{"formula": "ion-pair production in the gas phase (e + PO2Cl → PO2⁺ + Cl⁻ + e)", "xc": "CCSD(T)//ωB97X-D3(BJ)", "remark": "not checked against measurements", "0 K thermochemical limit for the reaction [eV]": 10.60}
{"formula": "an extra K atom in amorphous Ga2O3", "case": "charge +1, Fermi level at mid-gap, mean over cells' lowest sites", "xc": "HSE06 on r2SCAN geometries", "remark": "not checked against measurements; a learned potential made the glass", "solution energy relative to a free potassium atom [eV]": -3.84}
{"formula": "Ir(111), with a quarter layer of O in fcc hollows (2×2)", "case": "F atom (in C4F5; bonded to C; F-C 1.30 Å) of reacted hexafluorobutadiene (split into F (on Ir) and C4F5 (on Ir and O)), coverage 0.98 per nm²", "xc": "RPBE ΔSCF on r2SCAN+rVV10 geometries", "remark": "not checked against measurements; other products may be lower", "F 1s binding energy shift relative to F bonded to C in gas-phase C4F6 (1.31 Å from its heavy neighbor), with the adsorbate-free surface's work function added [eV]": -2.45}
{"formula": "the reaction CHCHCHC* → CHCHC* + CH* on Ru(0001) precovered with 11.8 O per nm²", "case": "1.02 nm² cell", "xc": "RPBE//rev-vdW-DF2", "remark": "the layer rearranges into a higher form than its reference, and a lower one may exist", "ETS − E(separately adsorbed products) [eV]": 0.85}
{"formula": "Ni_2 supported on Si(100)(2×1)-H, two H per dimer (one on each dimer atom)", "case": "most stable structure found, including reactions with the surface", "xc": "HSE06+D3(BJ)//r2SCAN+rVV10", "remark": "the same calculation in r2SCAN+rVV10 missed its lab check; an atom lies within the surface; it reacts with the surface, and a lower structure may well be missing", "cluster binding energy per atom vs. separated adatoms on the surface (positive = bound) [eV]": -0.03, "mean adsorption energy per atom relative to free atoms (positive = exothermic) [eV]": 3.33}
{"formula": "bare Si0.5Ge0.5(100), with buckled dimers (p(2×2))", "case": "etch step (*Ge)2(*SiBr)GeBr → (*Ge)2GeBr2 + *Si (Br moving from its neighbour; once the site has reacted with 1 Br2), simulation cell with a 1.22 nm² cross-section parallel to the surface", "xc": "r2SCAN+rVV10", "remark": "not checked against measurements; one random arrangement of the alloy; other bonds change too; the product isn't quite the equation's", "reaction energy [eV]": 0.33}
{"formula": "amorphous InGaZnO4 (cooled at 270 K/ps)", "case": "O atom (bonded to 2 In and 1 Zn; to 2 In and 2 Zn without the defect; 2.93 Å from the defect) at an O vacancy holding one H (charge -1; as H on metal; the missing O was bonded to 2 In and 1 Zn; nearest metals In at 1.9 Å, In at 2.0 Å, In at 2.6 Å, Ga at 3.2 Å and Ga at 3.3 Å)", "xc": "r²SCAN", "remark": "not checked against measurements; a learned potential made the glass; metals trap two of the electrons, and in HSE06 such forms are almost never as stable as charge +1; includes a lasting rearrangement of the glass; without the cell's charged background, about 0.2 eV higher per unit of positive charge; with the core hole its sign may differ", "initial-state oxygen 1s core-electron binding energy minus its mean value in the film without defects [eV]": -0.50, "O 1s BE shift (initial state only, same atom, defective minus pristine) [eV]": 0.03}
{"formula": "beta-Ga2O3", "sg": "C2/m", "case": "Mg on Ga's site next to a vacancy of O, charge 0, spin 1/2, on the O site with 3 Ga at a mean 1.91 Å and the Ga site with 6 O at a mean 2.00 Å, about C1 symmetry, nucleus: O with 3 Ga at 1.84 to 1.95 Å, 1.85 Å from the atom with the most spin", "xc": "r2SCAN on HSE06 geometries", "remark": "this charge is never the stable one", "oxygen-17 quadrupole coupling constant (QCC) [MHz]": 6.55, "site spin magnetisation (Voronoi-cell integration) [electrons]": 0.065}